First-principles data

Calculations on the reaction Mo(N(CH3)2)2* → Mo(CH3NCH2)(N(CH3)2)* + H* on Mo(111) with rev-vdW-DF2 yield a length of the breaking C-H bond in the transition state of 1.57 Å, an imaginary frequency of the transition state (magnitude, rigid slab) of 897 cm^-1, a net atomic Bader charges summed over the adsorbate in the transition state of -0.62 e and a ΔZPE‡ (forward) of -0.16 eV.